Calculated properties

Compound; Space group; System; Functional; Remark; Result
amorphous InGaZnO4 (cooled at 270 K/ps); -; "Ga atom (bonded to 4 O; 3.17 Å from the defect) at interstitial H (charge -1; as H on metal; nearest metals In at 1.8 Å, Zn at 2.0 Å, Zn at 2.5 Å, Ga at 3.2 Å and Zn at 3.2 Å)"; HSE06 on r²SCAN geometries; "such values missed their lab check; a learned potential made the glass; usually not the lowest form at this charge; includes a lasting rearrangement of the glass"; nuclear quadrupole coupling constant C_Q of ⁷¹Ga 16.4 MHz
hydroxylated α-cristobalite SiO2(101) (single silanols, 4.9 OH/nm²); -; "band of the antisymmetric Hf-Cl stretch of Cl bonded to Hf (the higher in wavenumber of 2 such; one mode per cell) at the reacting site after the step Hf-O-H* + HfCl4 → Hf-O-HfCl3* + HCl (earlier: HfCl4 binds at O-H and loses Cl as HCl, then H2O replaces the grafted group's Cl with OH, releasing HCl (three times)), 1.6 nm² per periodic cell"; PBEsol; "such values missed their lab check in r2SCAN+rVV10; the product may have lower forms; less sure, as it couples to atoms that were held"; ω_harm 385 cm-1
diamond cubic elemental silicon; Fd-3m; interstitial C atom (C_i), lowest-energy structure taken separately for each charge; r2SCAN; -; "relaxation volume in charge state 0 7.9 Å³; minimum dE_f/dε over defect orientations for biaxial tensile strain in the (001) plane, charge state 0 -150 meV/%; largest (most positive or least negative) strain derivative of the formation energy among defect orientations, (001) biaxial tension, q = 0 119 meV/%; strain sensitivity of the defect formation energy under [110] uniaxial tensile stress, signed minimum over orientations (q = 0) -70 meV/%; strain derivative of the defect formation energy for uniaxial stress along [110] (tensile strain positive), charge state 0, maximum over defect orientations 105 meV/%"
bare Ru(0001); -; "Co atom (in C6H5CoO; bonded to 6 C, and to 3 Ru of the surface) of reacted CoCp(CO)2 (split into C6H5CoO (on Ru) and CO (on Ru)), coverage 0.99 per nm²"; RPBE ΔSCF on r²SCAN+rVV10 geometries; "not checked against measurements; other products may be lower; less sure for a transition metal in a compound"; core-level Co 2p3/2 binding-energy shift (relative to Co bonded to 7 C in gaseous CoCp(CO)2, after adding the adsorbate-free surface's work function) -2.69 eV
monoclinic HfO2; P21/c; interstitial N next to interstitial N, charge +2, on the O site with 3 Hf at 2.04 to 2.14 Å, atom: O with 1 N at 1.31 Å and 3 Hf at 2.12 to 2.72 Å, 1.3 Å from the defect; PBEsol ΔSCF on r²SCAN geometries; "such values missed their lab check; less sure, as charge may have moved towards the hole"; "ΔEB(O 1s) relative to the same site in the perfect lattice 3.58 eV; O 1s core-level binding energy shift relative to the average over O sites in the perfect crystal 3.34 eV"
α-Al2O3; R-3c; S migration by the vacancy mechanism, path: the lowest for long-range travel, on O's site, paired with a vacancy of O, charge +2; HSE06; "a rival form or path lies close; not checked against measurements"; "lowest eigenvalue of the saddle-point elastic dipole tensor relative to the orientation-averaged ground state (positive for lattice expansion) -4.9 eV; intermediate principal value of the saddle-point elastic dipole tensor relative to the orientation-averaged ground state (positive = expansive) 11.4 eV; maximum eigenvalue of the elastic dipole difference P_saddle − ⟨Pgs⟩, with ⟨ ⟩ the average over orientations (positive = expansive) 13.9 eV"
Zr at the Σ9 (221)[1-10] symmetric tilt grain boundary in bcc Mo; -; one solute atom per 0.89 nm²; r2SCAN; not checked against measurements; free-surface segregation energy, ΔE_seg^FS, relative to substitutional solute in bulk Mo, for the lowest-energy site on either fracture surface (negative = segregation favored) -1.26 eV